DFT results

A Cl–Li defect pair (Cl_O–Li_Ga) in monoclinic Ga₂O₃ (charge +1, spin 1, on the Ga site with 4 O at a mean 1.84 Å and the O site with 3 Ga at a mean 1.91 Å, about Cs symmetry) was studied in PBEsol on HSE06 geometries, where its integrated spin density summed over all Cl sites equals 0.03 electrons, its integrated spin density summed over all Ga sites equals -0.03 electrons, its integrated spin density summed over all Li sites equals -0.01 electrons and its integrated spin density summed over all O sites equals 2.00 electrons.